Crystal, Space group, Functional, "Electron-phonon coupling λ in r2SCAN, with any correction for spin-orbit coupling"
LaZn₄, Cmcm, linear response in r2SCAN, 0.53